Simulation summary

* Sb2S3 (space group R-3m), sheet, 2 layers: PBE+D3(BJ) conduction band minimum below the vacuum level 5.11 eV
* CdI2-type hafnium(IV) sulfide, nanosheet, 5 ML: GGA-PBEsol conduction band minimum below the vacuum level 5.33 eV
* Ga2AlP2Sb(100) surface (space group I-4m2), film thickness 4.1 Å: GGA-PBE conduction band minimum below the vacuum level 3.77 eV
* ordered PbTe0.25S0.25Se0.5(100) surface (space group I4/mmm), film thickness 15.4 Å: r²SCAN+rVV10 conduction band minimum below the vacuum level 3.80 eV
* ordered AlAs0.5Sb0.5(11-20) surface (space group R3m), film thickness 8.5 Å: GGA-PBE conduction band minimum below the vacuum level 4.14 eV
* wurtzite MgSe (space group P63mc), (11-20) surface, 10.5 Å film: PW91 conduction band minimum below the vacuum level 3.47 eV
* ordered Ge0.4Si0.6(001) surface (space group C2/m), H-capped slab of thickness 10.6 Å: GGA-PBEsol conduction band minimum below the vacuum level 3.70 eV
* Al2AsP (space group P3m1), (11-20) surface, 7.9 Å film: HSE06@PBE conduction band minimum below the vacuum level 3.55 eV
* ordered MoS1.5Se0.5 (space group C2/m), nanosheet, 2 ML: LDA conduction band minimum below the vacuum level 4.51 eV
* Ga2AlBi3(100) surface (space group I-4m2), film thickness 4.5 Å: GGA-PBEsol conduction band minimum below the vacuum level 3.83 eV
* SrZrO3 (strontium zirconium trioxide) (space group Pnma), (100) surface, film thickness 8.7 Å: r²SCAN conduction band minimum below the vacuum level 2.02 eV
* ordered Ge0.75Si0.25(11-20) surface (space group P3m1), H-capped slab of thickness 11.9 Å: HSE06 conduction band minimum below the vacuum level 3.25 eV